First-principles data

1. o-HfO$_2$ in Pca2$_1$, F$_{O}$–F$_{O}$, charge +1, spin 1/2, on the O site with 3 Hf at a mean 2.10 Å and the O site with 3 Hf at a mean 2.10 Å, about C1 symmetry, nucleus: Hf with 7 O at 2.05 to 2.23 Å, 3.34 Å from the atom with the most spin: HSE06 (remark: hardly checked against measurements for such a metal; this charge is never the stable one; the electron may be partly the host's own; the orbital term is left out, and may be large; the isotropic part lacks core polarization) ¹⁷⁷Hf HFC principal value A$_{ii}$ (lowest in magnitude) 33.6 MHz, ¹⁷⁷Hf A-tensor eigenvalue of intermediate magnitude 35.8 MHz, principal component of A(¹⁷⁷Hf) with the largest absolute value 37.1 MHz